r2SCAN gives Cu self-diffusion along the coincidence interface of Cu(111) with Mo(110) (10:8 interface supercell, azimuthal rotation 5.3°, misfit strain of 0.3% and -1.7% taken up by Mo) (remark: this method missed its lab check; an idealized interface) a Q along [-101] (formation + migration) of 1.55 eV, a Q along [1-21] (formation + migration) of 1.75 eV and an activation energy difference relative to bulk diffusion, along the easiest direction of -0.41 eV.
RPBE predicts that Cu self-diffusion in bulk fcc Cu (remark: the same calculation in r2SCAN missed its lab check) has a diffusion activation energy Q, including any defect formation of 1.69 eV.